DFT results

| crystal | symmetry | method | elastic Debye temperature [K] |
|---|---|---|---|
| GaBP2 | P-4m2 | PBEsol | 608.7 |
| Ca2AsCl | R-3m | PBEsol+D3 | 312.9 |